First-principles data

With PBE0-D3(BJ) on r2SCAN+rVV10 geometries, we obtain for the reaction Si-O + HCl → Si-Cl + H-O of one molecule with one Si-O bond in OSG (SiCOH) with two methyl groups per three Si atoms (modeled as Si₂₇C₁₈O₄₅H₅₄) (on average for 3 bonds taken as representative) (remark: barely checked against measurements; the glass is a bond-switching model; probably about 0.2 eV too low, to judge by coupled cluster on molecules) a saddle-point energy (isolated molecule + pristine glass taken as zero) of 1.31 eV and an activation energy E_a from the lowest-energy pre-reaction state at the bond of 1.69 eV.

With RPBE//r2SCAN+rVV10, we obtain for the reaction HfCp2Me2 → Hf(C5H5)Me2* + C5H5* (HfCp2Me2 = bis(cyclopentadienyl)dimethylhafnium) on pristine Ru(0001) (simulation cell cross-section 1.01 nm²) (remark: r2SCAN+rVV10 missed its lab check on barriers; a higher saddle may lie on the way) a transition-state energy relative to the separated reactants of 1.24 eV.

Calculations on the etch step (*Si)GeBr3 + H(g) → *Si• + GeHBr3(g) (H• breaking the last Ge-Si back bond, from the Ge side) on Si(111), with one H on each top Si atom (1.15 nm² cell) with HSE06-D3(BJ)//r2SCAN+rVV10 (remark: this method missed its lab check on barriers; semilocal DFT tends to lower or remove radicals' barriers; the saddle covers only a later part of the step) yield a transition-state energy relative to the separated reactants of 0.05 eV.

With r2SCAN on r2SCAN+rVV10 geometries, we obtain for the reaction P-O + NH3 → P-NH2 + H-O of one molecule with one P-O bond in phosphosilicate glass (PSG) with P:Si = 1:8 (Si₃₂P₄O₇₄ model) (for one 1.58 Å P–O bond chosen for its low-energy transition state, attacked P coordinated by 4 O, leaving O by 2 P, P–O–P angle 132°) (remark: barely checked against measurements; the glass is a bond-switching model; probably about 0.2 eV too low, to judge by coupled cluster on molecules) a saddle-point energy (isolated molecule + pristine glass taken as zero) of 1.54 eV.

With r2SCAN+rVV10, we obtain for the reaction O-AlMe2* + H2O + H2O → O-AlMe(OH)* + CH4 + H2O (co-reactant's ligand exchange; following O-H* + AlMe3 → O-AlMe2* + CH4; the grafted Al is bonded to one O and one OH of the surface) on α-cristobalite SiO₂(101) with 4.9 single Si-OH groups per nm² (periodic surface cell, 1.63 nm²) (remark: this method missed its lab check on barriers) a transition-state energy relative to the separated reactants of -0.91 eV, an energy barrier of the reverse surface reaction, from adsorbed products of 1.37 eV and an overall barrier height, largest energy difference between any state and a later, higher one, counting desorption of 0.66 eV.

Calculations on the reaction Mo(CO)6 → Mo(CO)5* + CO* on bare Mo(110) (1.12 nm² cell) with RPBE//r2SCAN+rVV10 (remark: r2SCAN+rVV10 missed its lab check on barriers; a higher saddle may lie on the way) yield a transition-state energy relative to the separated reactants of -1.96 eV.

Calculations on the reaction Ru(tmm)(CO)3 → Ru(tmm)(CO)2* + CO (Ru(tmm)(CO)3 = tricarbonyl(trimethylenemethane)ruthenium) at a full inhibitor layer of acetylacetone (enol) (bound by Hacac + OH* → C5H7O2* + H2O; 2.8 per nm²), less one molecule per cell, on wurtzite CoO(0001) with 5.7 bridging OH per nm² (a model of cobalt's native oxide) (1.40 nm² cell) with r2SCAN+rVV10 (remark: not checked against measurements; from a constrained structure, not a true saddle) yield a transition-state energy relative to the separated reactants of 1.06 eV, an activation barrier from the adsorbed state of 1.76 eV and a transition-state energy difference between the inhibited and uninhibited surfaces (inhibited − uninhibited, each at its best site) of 0.37 eV.

Calculations on the reaction [C5H6O2]H* + Hf(NMe2)4 → [C5H6O2]Hf(NMe2)3* + HNMe2 (Hf(NMe2)4 = tetrakis(dimethylamido)hafnium) at a full inhibitor layer of acetylacetone (enol) (bound by Hacac → C5H7O2* + ½ H2; 2.4 per nm²) on pristine Pt(111) (simulation cell cross-section 1.67 nm²) with rev-vdW-DF2//r2SCAN+rVV10 (remark: not checked against measurements) yield a transition-state energy relative to the separated reactants of -0.59 eV, an activation barrier from the adsorbed state of 0.10 eV, a final-state energy with products adsorbed, relative to reactants at infinite separation of -1.99 eV and a reaction energy from the separated reactants to the separated products of -1.34 eV.

Calculations on the reaction Hf(MeCp)2Me2 → Hf(MeCp)2Me* + Me* (Hf(MeCp)2Me2 = dimethylbis(methylcyclopentadienyl)hafnium) on amorphous Al2O3 with 7.2 OH per nm² (2.22 nm² cell) with rev-vdW-DF2//r2SCAN+rVV10 (remark: r2SCAN+rVV10 missed its lab check on barriers; a lower path may exist; one patch of a glass that a learned potential made; the slab has a lower form) yield a transition-state energy relative to the separated reactants of 0.16 eV.

Calculations on the reaction SiMe3(NMe2) → SiMe3* + NMe2* (SiMe3(NMe2) = (dimethylamino)trimethylsilane) on hydroxylated monoclinic ZrO₂ (1̄11) surface with a bridging OH density of 4.5 nm⁻² (simulation cell cross-section 1.33 nm²) with optB88-vdW//r2SCAN+rVV10 (remark: r2SCAN+rVV10 missed its lab check on barriers; the saddle may be that of another motion) yield a transition-state energy relative to the separated reactants of 0.19 eV.

Calculations on the reaction Si-H + H2O → Si-OH + H2 of one molecule with one Si-H bond in Si₄₄N₆₂H₂₆ model of a-SiN:H with 20% hydrogen content (single 1.48 Å bond chosen as typical, d(Si–H) = 1.48 Å and d(Si–N) = 1.73, 1.74, 1.81 Å at the attacked Si, leaving H coordinated to 1 Si) with r2SCAN+rVV10 (remark: barely checked against measurements; the glass is a bond-switching model; probably about 0.2 eV too low, to judge by coupled cluster on molecules) yield a saddle-point energy (isolated molecule + pristine glass taken as zero) of 1.64 eV and an activation energy E_a from the lowest-energy pre-reaction state at the bond of 2.34 eV.

Calculations on the reaction Ru(tmm)(CO)3 → Ru(tmm)(CO)2* + CO (Ru(tmm)(CO)3 = tricarbonyl(trimethylenemethane)ruthenium) at a full inhibitor layer of trimethoxy(propyl)silane (bound by Si(nPr)(OMe)3 + H* → SiC5H13O2* + CH4O; 2.5 per nm²) on amorphous HfO₂ with 6.7×10¹⁴ OH/cm² (simulation cell cross-section 1.19 nm²) with rev-vdW-DF2//r2SCAN+rVV10 (remark: not checked against measurements; from a constrained structure, not a true saddle; one patch of a glass that a learned potential made) yield a transition-state energy relative to the separated reactants of 4.78 eV, an activation barrier from the adsorbed state of 5.21 eV and a transition-state energy difference between the inhibited and uninhibited surfaces (inhibited − uninhibited, each at its best site) of 3.88 eV.

Calculations on the reaction Hf(NMe2)4 → C8H23HfN4* + H* (by C-H scission; Hf(NMe2)4 = tetrakis(dimethylamido)hafnium) at a full inhibitor layer of butylphosphonic acid (bound by BuPO3H2 → PC4H10O3* + H*; 3.8 per nm²), less one molecule per cell, on bare C54-TiSi2(001) (1.57 nm² cell) with optB88-vdW//r2SCAN+rVV10 (remark: not checked against measurements; the slab has a lower form) yield a transition-state energy relative to the separated reactants of -0.03 eV, an activation barrier from the adsorbed state of 1.23 eV, a transition-state energy difference between the inhibited and uninhibited surfaces (inhibited − uninhibited, each at its best site) of 2.28 eV and a final-state energy with products adsorbed, relative to reactants at infinite separation of -0.55 eV.

Calculations on the reaction Mo(CO)6 → Mo(CO)5* + CO at a full inhibitor layer of butyltrihydroxysilane (bound by Si(nBu)(OH)3 + NH2* → SiC4H11O3* + NH3; 3.4 per nm²) on non-crystalline Si₃N₄ with 4.3 surface NH₂ and 4.3 surface NH per square nanometer (simulation cell cross-section 1.16 nm²) with optB88-vdW//r2SCAN+rVV10 (remark: not checked against measurements; from a constrained structure, not a true saddle; its edge-sharing tetrahedra may be unusually reactive; one patch of a glass that a learned potential made; the slab has a lower form) yield a transition-state energy relative to the separated reactants of 3.65 eV, an activation barrier from the adsorbed state of 4.35 eV and a transition-state energy difference between the inhibited and uninhibited surfaces (inhibited − uninhibited, each at its best site) of 3.23 eV.

With ωB97M-V//r2SCAN+rVV10, we obtain for the reaction O-H* + Ru(tmm)(CO)3 → O-Ru(CO)3(tmm·H)* (Ru(tmm)(CO)3 = tricarbonyl(trimethylenemethane)ruthenium) at a full inhibitor layer of acetylacetone (enol) (bound by Hacac + OH* → C5H7O2* + H2O; 2.0 per nm²) on amorphous TiO2 with 4.1 OH per nm² (1.46 nm² cell) (remark: not checked against measurements; from a constrained structure, not a true saddle; one patch of a glass that a learned potential made) a transition-state energy relative to the separated reactants of 0.74 eV and an activation barrier from the adsorbed state of 1.62 eV.

With r2SCAN+rVV10, we obtain for the reaction [S]* + Ru(EtCp)2 → EtCp* + [S]Ru(EtCp)* (Ru(EtCp)2 = bis(ethylcyclopentadienyl)ruthenium) at a full inhibitor layer of butanethiol (bound by BuSH → C4H9* + S* + ½ H2; 2.7 per nm²) on pristine W(110) (simulation cell cross-section 1.48 nm²) (remark: not checked against measurements; an unconfirmed saddle) a transition-state energy relative to the separated reactants of 2.38 eV and an activation barrier from the adsorbed state of 3.31 eV.

Calculations on the reaction Si-N + HF → Si-F + H-N of one molecule with one Si-N bond in Si₄O₅N₂ in non-crystalline form (for one 1.62 Å Si–N bond chosen for its low-energy transition state, attacked Si coordinated by 4 N, leaving N by 2 Si, Si–N–Si angle 142°) with PBE0-D3(BJ) on r2SCAN+rVV10 geometries (remark: barely checked against measurements; a learned potential made the glass; probably about 0.2 eV too low, to judge by coupled cluster on molecules; the attacked bond doesn't fully break) yield a saddle-point energy (isolated molecule + pristine glass taken as zero) of -0.18 eV and an activation energy E_a from the lowest-energy pre-reaction state at the bond of 0.31 eV.

With r2SCAN on r2SCAN+rVV10 geometries, we obtain for the reaction Si-CH3 + NH3 → Si-NH2 + CH4 of one molecule with one Si-CH3 bond in a-SiCN:H with 39 at.% H (modeled as Si₃₆N₂₂C₂₈H₅₄) (a single 1.86 Å bond, picked for its low TS energy, between the attacked Si (bound to 2 N, 2 C) and the leaving C (bound to 3 H, 1 Si, angles to the bond 110°, 111°, 112°)) (remark: barely checked against measurements; the glass is a bond-switching model; probably about 0.2 eV too low, to judge by coupled cluster on molecules) a saddle-point energy (isolated molecule + pristine glass taken as zero) of 1.92 eV and an activation energy E_a from the lowest-energy pre-reaction state at the bond of 2.09 eV.

Calculations on the reaction Si-O + H2O → Si-OH + H-O of one molecule with one Si-O bond in amorphous CaMgSi2O6 (at one 1.91 Å bond picked for a low product, with the attacked Si bonded to 5 O, and the leaving O to 2 Si and 1 Mg at angles of 93° and 138° to the bond) with r2SCAN+rVV10 (remark: barely checked against measurements; a learned potential made the glass; other bonds change too; probably about 0.2 eV too low, to judge by coupled cluster on molecules; the search is unsure in glasses with a metal; the highest of 2 saddles) yield a saddle-point energy (isolated molecule + pristine glass taken as zero) of 0.33 eV.

Calculations on the reaction TiCl4 → TiCl3* + Cl* at a full inhibitor layer of butanethiol (bound by BuSH → C4H9S* + ½ H2; 5.6 per nm²) on bare TiN(100) (1.78 nm² cell) with r2SCAN+rVV10 (remark: not checked against measurements; from a constrained structure, not a true saddle; the inhibitors move aside, over an unknown barrier; the reference layer relaxed to a lower form; the top may be a constrained point on the way into the layer) yield a transition-state energy relative to the separated reactants of 2.26 eV and a transition-state energy difference between the inhibited and uninhibited surfaces (inhibited − uninhibited, each at its best site) of 5.38 eV.

Calculations on the reaction MoCl5 → MoCl4* + Cl* at a full inhibitor layer of (dimethylamino)trimethylsilane (bound by SiMe3(NMe2) → SiC5H14N* + ½ H2; 0.9 per nm²) on NiSi(010) (bare, space group Pnma, shortest axis b) (simulation cell cross-section 1.13 nm²) with rev-vdW-DF2//r2SCAN+rVV10 (remark: not checked against measurements; an unconfirmed saddle; the slab has a lower form) yield a transition-state energy relative to the separated reactants of -3.15 eV.

With rev-vdW-DF2 on r2SCAN+rVV10 geometries, we obtain for the reaction Si-O + HF → Si-F + H-O of one molecule with one Si-O bond in FSG dielectric (SiOF) with [F] = 7 at.% (Si₃₆F₈O₆₈) (one bond chosen as representative, 1.62 Å long, coordination 4 O at the attacked Si and 2 Si at the leaving O, angle at that O 142°) (remark: barely checked against measurements; the glass is a bond-switching model; probably about 0.2 eV too low, to judge by coupled cluster on molecules) a saddle-point energy (isolated molecule + pristine glass taken as zero) of 0.98 eV and an activation energy E_a from the lowest-energy pre-reaction state at the bond of 1.42 eV.

Calculations on the reaction Si-OH + H2 → Si-H + H2O of one molecule with one Si-OH bond in amorphous Si₃₆O₇₅H₆ cell representing SiO₂ with one OH per six silicon atoms (for cleavage of one 1.6 Å bond chosen for its low final-state energy, with attack on Si bound to 4 O and the leaving-group O joining 1 H and 1 Si at 118°) with rev-vdW-DF2 on r2SCAN+rVV10 geometries (remark: barely checked against measurements; the glass is a bond-switching model; probably about 0.2 eV too low, to judge by coupled cluster on molecules; the highest of 2 saddles) yield a saddle-point energy (isolated molecule + pristine glass taken as zero) of 2.36 eV and an activation energy E_a from the lowest-energy pre-reaction state at the bond of 2.50 eV.

Calculations on the reaction Ru(dmpd)2 → Ru(dmpd)* + dmpd* (Ru(dmpd)2 = bis(2,4-dimethylpentadienyl)ruthenium) on amorphous MoO₃ with 4.1 OH/nm² (model of the native oxide on Mo) (simulation cell cross-section 1.46 nm²) with rev-vdW-DF2//r2SCAN+rVV10 (remark: r2SCAN+rVV10 missed its lab check on barriers; from a constrained structure, not a true saddle; one patch of a glass that a learned potential made) yield a transition-state energy relative to the separated reactants of 0.99 eV.

With PBE0-D3(BJ) on r2SCAN+rVV10 geometries, we obtain for the reaction Hf-O + H2O → Hf-OH + H-O of one molecule with one Hf-O bond in Hf₂Si₂O₅N₂ in non-crystalline form (for one 2.21 Å Hf–O bond chosen for its low-energy transition state, attacked Hf coordinated by 6 O, leaving O by 3 Hf, Hf–O–Hf angles 99° and 137° to that bond) (remark: barely checked against measurements; a learned potential made the glass; other bonds change too; probably about 0.2 eV too low, to judge by coupled cluster on molecules; the search is unsure in glasses with a metal; the attacked bond doesn't fully break) a saddle-point energy (isolated molecule + pristine glass taken as zero) of -0.84 eV and an activation energy E_a from the lowest-energy pre-reaction state at the bond of 0.83 eV.